Computed values

| formula | symmetry | method | remark | highest-frequency Γ mode without LO–TO splitting [cm⁻¹] |
|---|---|---|---|---|
| trigonal CrEuO6Te | P-31c | r2SCAN | without LO-TO splitting | 685 |